Simulation summary

## CoGaB2O6 [R-3, No. 148], Sn replacing Ga (Sn_Ga), 1/4 substitution
PBEsol results
remark: doubtful: the cells may be in different spin or electronic states, so their differences needn't come from the stated change
net spin moment of the cell: 15 μB
largest spin moment on one atom: 2.900 μB

## KNaGdTaO5 [P4/nmm, No. 129], N replacing O (N_O) (6-fold site), 1/20 substitution
r2SCAN results
remark: doubtful
net spin moment of the cell: 28.9 μB
largest spin moment on one atom: 6.744 μB

## β-UNiO4, neutral U vacancy (V_U), cell size N_atoms = 24
PBEsol results
remark: doubtful: the moment doesn't fit the electron count, so bands are partly filled on this k-mesh
net spin moment of the cell: 4.444 μB
largest spin moment on one atom: 0.819 μB

## Na2LaYSe4 [P2/m, No. 10], Sb replacing Se (Sb_Se) (next to 1 La, 3 Na and 2 Y), 1/16 substitution
PBEsol results
net spin moment of the cell: 0.903 μB
largest spin moment on one atom: 0.381 μB